With DFT (PBEsol), we obtain for cubic NaBa2O6Cl in Fm-3m an isotropic Poisson ratio (VRH) of 0.262, a polycrystalline longitudinal elastic wave velocity vl of 5.480 km/s, a polycrystalline shear wave velocity of 3.111 km/s and an elastic-constant Debye temperature TD of 440.2 K.
With DFT (r2SCAN), we obtain for monoclinic GaB4AsSb4 in Cm a heat of formation of 0.3 eV atom⁻¹.
With PBEsol+DMFT, we obtain for Ti3Te4 in C2/m a largest screened d-shell local moment in the paramagnetic phase of 0.452 Bohr magnetons, an instantaneous d-shell moment (maximum over sites) of 1.679 Bohr magnetons and a quasiparticle mass enhancement factor m*/mb of 1.355.
With hybrid DFT (HSE06), we obtain for rhombohedral IrNi2Si4 in R-3m a heat of formation of -0.5 eV atom⁻¹.